Au_4 cluster on the clean RuO2(110) surface, most stable three-dimensional or standing geometry; DFT (PBEsol) (remark: the slab's magnetism may be an artefact); shortest Au-Au distance within the cluster: 2.57 Å; shortest distance to a surface O atom: 2.05 Å; net Bader charge on the cluster: 0.63 e; net Hirshfeld spin moment on the cluster: 0.0 μB; adhesion energy against the free cluster frozen in this shape (positive if bound): 4.69 eV